DFT results

[HSE06] monoclinic Ag₂CdSnSe₂S₂ (space group C2, no. 5): theoretical minimum direct band gap = 1.02 eV
[r2SCAN+rVV10] monoclinic P₄S₆ (space group P2₁/c, no. 14): theoretical minimum direct band gap = 2.42 eV
[HSE06] orthorhombic SrGe₂ (space group Pnma, no. 62): theoretical minimum direct band gap = 1.04 eV, theoretical E_g^SOC = 0.80 eV
[HSE06] tetragonal BeSiP₂ (space group I4̄2d, no. 122): theoretical minimum direct band gap = 1.85 eV, density = 2.48 g cm⁻³
[r2SCAN+U] double perovskite Sr₂MnMoO₆ (space group P2₁/c, no. 14): theoretical minimum direct band gap = 1.36 eV, theoretical E_g^SOC = 1.33 eV
[HSE06] langasite-type La₃Ga₅ZrO₁₄: theoretical minimum direct band gap = 5.68 eV
[HSE06] Hf3SiO8 (space group I-42m): theoretical minimum direct band gap = 6.56 eV, density = 9.07 g cm⁻³, E_hull (compound itself excluded from the hull) = 65 meV/atom
[HSE06] orthorhombic Ba(ClO₃)₂ (space group Fdd2, no. 43): theoretical minimum direct band gap = 7.40 eV, theoretical E_g^SOC = 7.28 eV, density = 3.24 g cm⁻³, E_hull (compound itself excluded from the hull) = 178 meV/atom
[HSE06] monoclinic KGaGeS₄ (space group P2₁, no. 4): theoretical minimum direct band gap = 3.67 eV, theoretical E_g^SOC = 3.67 eV
[r2SCANh] tetragonal SrCu₂O₂ (space group I4₁/amd, no. 141): theoretical minimum direct band gap = 2.91 eV, theoretical E_g^SOC = 2.87 eV, density = 5.63 g cm⁻³, E_hull (compound itself excluded from the hull) = 18 meV/atom; vs lab value: optical gap = 3.3 eV (tetragonal, direct, approximate), band gap = 3.2 eV (p-type), density = 5.51 g/cm³ (single crystal, direct density measurement)
[HSE06] monoclinic Sr₂Sc₂O₅ (space group C2/m, no. 12): theoretical minimum direct band gap = 5.29 eV, theoretical E_g^SOC = 5.26 eV
[r2SCAN+U] orthorhombic SrV₂O₅ (space group Pmmn, no. 59): theoretical minimum direct band gap = 1.73 eV, theoretical E_g^SOC = 1.68 eV
[HSE06] tetragonal Ca₃Hg₂Se₅ (space group I4̄m2, no. 119): theoretical minimum direct band gap = 1.52 eV
[HSE06] ScGaTe3 (space group Cmc21): theoretical minimum direct band gap = 0.86 eV, theoretical E_g^SOC = 0.61 eV
[HSE06] NZP-type BaTi₄(PO₄)₆: theoretical minimum direct band gap = 4.67 eV, density = 3.21 g cm⁻³, E_hull (compound itself excluded from the hull) = -12 meV/atom
[HSE06] gehlenite Ca₂Al₂SiO₇: theoretical minimum direct band gap = 6.34 eV